Formula  Case  Theory  Remark  Result
amorphous In-Zn oxide (In:Zn = 5:1)  O atom (bonded to 2 In and 2 Zn; 2.93 Å from the defect) at an O vacancy holding two H (charge 0; as two H on metals; the missing O was bonded to 3 In; nearest metals In at 2.0 Å, In at 2.3 Å, In at 2.5 Å, Zn at 2.9 Å and In at 3.4 Å)  HSE06 on r²SCAN geometries  such values missed their lab check; a learned potential made the glass  ¹⁷O C_Q -0.99 MHz
amorphous In-Ga oxide (In:Ga = 1:2)  O atom (bonded to 1 In and 2 Ga at 1.83 to 2.16 Å), defect-free, quenched sample 5  HSE06 on r²SCAN geometries  such values missed their lab check; a learned potential made the glass  ¹⁷O C_Q 4.99 MHz
amorphous In-Ga-Zn oxide (In:Ga:Zn = 2:3:1)  O atom (bonded to 1 In, 1 Ga and 1 Zn; to 1 In and 2 Ga without the defect; 3.79 Å from the defect) at an O vacancy (charge 0; the missing O was bonded to 2 Ga and 1 Zn; nearest metals Ga at 0.9 Å, Ga at 2.0 Å, Zn at 2.2 Å, Zn at 2.9 Å and Ga at 3.2 Å)  LAK on r²SCAN geometries  such values missed their lab check; a learned potential made the glass; includes a lasting rearrangement of the glass  ¹⁷O C_Q -4.05 MHz
amorphous In-Ga-Zn oxide (In:Ga:Zn = 2:1:3)  O atom (bonded to 1 In and 3 Zn; 3.21 Å from the defect) at an O vacancy (charge 0; the missing O was bonded to 2 In and 2 Zn; nearest metals In at 1.6 Å, Zn at 1.8 Å, In at 2.3 Å, Zn at 2.5 Å and Zn at 3.4 Å)  HSE06 on r²SCAN geometries  such values missed their lab check; a learned potential made the glass; the sign means little, as η is near 1  ¹⁷O C_Q -2.00 MHz
low-density amorphous InGaZnO4 (4.75 g/cm³)  O atom (bonded to 2 In, 1 Ga and 1 Zn; 3.27 Å from the defect) at an O vacancy (charge 0; the missing O was bonded to 2 In and 1 Ga; nearest metals Ga at 1.4 Å, In at 2.0 Å, In at 2.0 Å, Ga at 3.1 Å and Zn at 3.1 Å)  HSE06 on r²SCAN geometries  such values missed their lab check; a learned potential made the glass  ¹⁷O C_Q 4.33 MHz
amorphous In-Ga oxide (In:Ga = 1:5)  O atom (bonded to 1 In and 2 Ga; 1.74 Å from the defect) at interstitial H (charge -1; as a hydroxyl; nearest metals In at 2.5 Å, Ga at 2.6 Å, Ga at 2.6 Å, In at 3.0 Å and Ga at 3.2 Å)  r²SCAN  such values missed their lab check; a learned potential made the glass; metals trap two of the electrons, and in HSE06 such forms are almost never as stable as charge +1  ¹⁷O C_Q 3.85 MHz; asymmetry η_Q of the quadrupole coupling tensor 0.34
amorphous In-Ga-Zn oxide (In:Ga:Zn = 3:2:1)  O atom (bonded to 2 Ga and 1 Zn at 1.85 to 2.00 Å), defect-free, quenched sample 4  r²SCAN  such values missed their lab check; a learned potential made the glass  ¹⁷O C_Q 5.69 MHz; asymmetry η_Q of the quadrupole coupling tensor 0.68
a-InGaZnO (In:Ga:Zn = 2:1:2)  O atom (bonded to 1 In, 1 Ga and 2 Zn at 1.88 to 2.22 Å), undefected host, quenched structure no. 6  r²SCAN  such values missed their lab check; a learned potential made the glass  ¹⁷O C_Q -0.98 MHz; asymmetry η_Q of the quadrupole coupling tensor 0.71
amorphous ternary oxide containing gallium and zinc in a mole ratio of 5 to 1  O atom (bonded to 2 Ga and 1 Zn; 3.60 Å from the defect) at interstitial H (charge +1; as a hydroxyl; nearest metals Ga at 2.4 Å, Ga at 2.4 Å, Ga at 2.8 Å, Ga at 3.0 Å and Ga at 3.1 Å)  HSE06 on r²SCAN geometries  such values missed their lab check; a learned potential made the glass  ¹⁷O C_Q 5.97 MHz
amorphous ternary oxide containing gallium and zinc in a mole ratio of 1 to 2  O atom (bonded to 1 Ga and 3 Zn; 3.43 Å from the defect) at interstitial H (charge -1; as H on metal; nearest metals Zn at 1.6 Å, Ga at 2.9 Å, Zn at 3.0 Å, Zn at 3.2 Å and Ga at 3.4 Å)  LAK on r²SCAN geometries  such values missed their lab check; a learned potential made the glass; usually not the lowest form at this charge  ¹⁷O C_Q 2.64 MHz
amorphous ternary oxide containing gallium and zinc in a mole ratio of 1 to 1  O atom (bonded to 1 Ga and 2 Zn; 3.74 Å from the defect) at an O vacancy holding one H (charge +1; as H on metal; the missing O was bonded to 1 Ga and 2 Zn; nearest metals Zn at 1.6 Å, Zn at 1.9 Å, Ga at 2.8 Å, Ga at 3.2 Å and Ga at 3.4 Å)  HSE06 on r²SCAN geometries  such values missed their lab check; a learned potential made the glass; includes a lasting rearrangement of the glass  ¹⁷O C_Q 4.45 MHz
amorphous ternary oxide containing indium and gallium in a mole ratio of 2 to 1  O atom (bonded to 3 In and 1 Ga; 2.78 Å from the defect) at an O vacancy (charge 0; the missing O was bonded to 1 In and 2 Ga; nearest metals Ga at 1.5 Å, In at 2.1 Å, Ga at 2.1 Å, In at 3.0 Å and In at 3.5 Å)  HSE06 on r²SCAN geometries  such values missed their lab check; a learned potential made the glass  ¹⁷O C_Q 2.37 MHz
amorphous In-Ga-Zn oxide (In:Ga:Zn = 5:1:6)  O atom (bonded to 4 In; 2.81 Å from the defect) at an O vacancy with one H 3.7 Å away (charge -1; as H on metal; the missing O was bonded to 2 In and 2 Zn; the metals nearest to the vacant site are Zn at 1.8 Å, In at 2.0 Å, Zn at 2.3 Å, In at 2.7 Å and In at 3.4 Å)  r²SCAN  such values missed their lab check; a learned potential made the glass; it may ionize in a larger cell; metals trap two of the electrons, and in HSE06 such forms are almost never as stable as charge +1  ¹⁷O C_Q 4.44 MHz; asymmetry η_Q of the quadrupole coupling tensor 0.26
a-InGaZnO (In:Ga:Zn = 1:3:6)  O atom (bonded to 2 Ga and 1 Zn at 1.81 to 2.04 Å), undefected host, quenched structure no. 7  r²SCAN  such values missed their lab check; a learned potential made the glass; the sign means little, as η is near 1  ¹⁷O C_Q 4.47 MHz; asymmetry η_Q of the quadrupole coupling tensor 0.90
amorphous ternary oxide containing indium and zinc in a mole ratio of 2 to 1  O atom (bonded to 3 In; 2.97 Å from the defect) at an O vacancy holding one H (charge -1; as H on metal; the missing O was bonded to 2 In and 2 Zn; nearest metals Zn at 2.1 Å, Zn at 2.2 Å, In at 2.5 Å, In at 2.5 Å and In at 3.2 Å)  LAK on r²SCAN geometries  such values missed their lab check; a learned potential made the glass; the structure isn't a minimum in HSE06; it may ionize in a larger cell; metals trap two of the electrons, and in HSE06 such forms are almost never as stable as charge +1; includes a lasting rearrangement of the glass  ¹⁷O C_Q 4.93 MHz
a-InGaZnO (In:Ga:Zn = 1:1:4)  O atom (of a hydroxyl; neighbours Ga at 1.92 Å (which has 4 O), Zn at 2.11 Å (5 O), Zn at 2.19 Å (4 O); H at 0.987 Å; 0.99 Å from the defect) at interstitial H (charge -1; as a hydroxyl; nearest metals Ga at 2.5 Å, Zn at 2.6 Å, Zn at 2.6 Å, Zn at 2.9 Å and Ga at 2.9 Å)  r²SCAN  such values missed their lab check; a learned potential made the glass; it may ionize in a larger cell; metals trap two of the electrons, and in HSE06 such forms are almost never as stable as charge +1  ¹⁷O C_Q -5.10 MHz; asymmetry η_Q of the quadrupole coupling tensor 0.74
amorphous Ga2O3 (a-Ga2O3)  O atom (bonded to 3 Ga; 3.83 Å from the defect) at interstitial H (charge -1; as H on metal; nearest metals Ga at 1.6 Å, Ga at 1.8 Å, Ga at 3.3 Å, Ga at 3.3 Å and Ga at 3.4 Å)  r²SCAN  such values missed their lab check; a learned potential made the glass; usually not the lowest form at this charge  ¹⁷O C_Q 4.50 MHz; asymmetry η_Q of the quadrupole coupling tensor 0.54
amorphous In-Ga-Zn oxide (In:Ga:Zn = 1:4:1)  O atom (neighbours Ga at 1.81 Å (which has 4 O), In at 2.08 Å (5 O), In at 2.15 Å (6 O); 2.93 Å from the defect) at an O vacancy holding one H (charge -1; as H on metal; the missing O was bonded to 1 In, 2 Ga and 1 Zn; nearest metals Zn at 2.1 Å, In at 2.2 Å, Ga at 2.2 Å, Ga at 2.8 Å and Zn at 3.1 Å)  LAK on r²SCAN geometries  such values missed their lab check; a learned potential made the glass; it may ionize in a larger cell; metals trap two of the electrons, and in HSE06 such forms are almost never as stable as charge +1  ¹⁷O C_Q 2.84 MHz; asymmetry η_Q of the quadrupole coupling tensor 0.72
a-InGaZnO (In:Ga:Zn = 2:1:1)  O atom (bonded to 2 In, 1 Ga and 1 Zn; 2.90 Å from the defect) at an O vacancy holding two H (charge 0; as two H on metals; the missing O was bonded to 1 In, 2 Ga and 1 Zn; nearest metals Ga at 1.7 Å, Zn at 1.8 Å, In at 2.2 Å, Ga at 3.1 Å and In at 3.7 Å)  r²SCAN  such values missed their lab check; a learned potential made the glass  ¹⁷O C_Q 2.13 MHz; asymmetry η_Q of the quadrupole coupling tensor 0.82
amorphous ternary oxide containing gallium and zinc in a mole ratio of 2 to 1  O atom (bonded to 2 Ga and 1 Zn; 2.82 Å from the defect) at interstitial H (charge -1; as a hydroxyl; nearest metals Ga at 2.5 Å, Ga at 2.5 Å, Ga at 2.6 Å, Ga at 3.0 Å and Ga at 3.1 Å)  LAK on r²SCAN geometries  such values missed their lab check; a learned potential made the glass; metals trap two of the electrons; includes a lasting rearrangement of the glass; the sign means little, as η is near 1  ¹⁷O C_Q -5.04 MHz
amorphous ternary oxide containing indium and gallium in a mole ratio of 1 to 1  O atom (bonded to 3 In; 3.18 Å from the defect) at an O vacancy holding two H (charge +2; as one H on metal and a hydroxyl; the missing O was bonded to 2 In and 2 Ga; nearest metals Ga at 2.0 Å, In at 2.3 Å, Ga at 2.3 Å, In at 3.0 Å and In at 3.3 Å)  r²SCAN  such values missed their lab check; a learned potential made the glass; the sign means little, as η is near 1  ¹⁷O C_Q 3.11 MHz; asymmetry η_Q of the quadrupole coupling tensor 0.95
a-InGaZnO (In:Ga:Zn = 1:3:2)  O atom (bonded to 1 In and 2 Zn at 1.92 to 2.05 Å), undefected host, quenched structure no. 6  HSE06 on r²SCAN geometries  such values missed their lab check; a learned potential made the glass  ¹⁷O C_Q 4.95 MHz
amorphous In-Zn oxide (In:Zn = 1:3)  O atom (bonded to 4 Zn; 3.03 Å from the defect) at an O vacancy holding one H (charge +1; as H on metal; the missing O was bonded to 1 In and 3 Zn; nearest metals Zn at 2.0 Å, Zn at 2.1 Å, In at 2.4 Å, Zn at 2.8 Å and Zn at 3.4 Å)  LAK on r²SCAN geometries  such values missed their lab check; a learned potential made the glass  ¹⁷O C_Q -1.39 MHz
amorphous ternary oxide containing indium and zinc in a mole ratio of 1 to 1  O atom (bonded to 3 In and 1 Zn at 2.05 to 2.22 Å), undefected host, quenched structure no. 6  r²SCAN  such values missed their lab check; a learned potential made the glass; the sign means little, as η is near 1  ¹⁷O C_Q -3.05 MHz; asymmetry η_Q of the quadrupole coupling tensor 0.91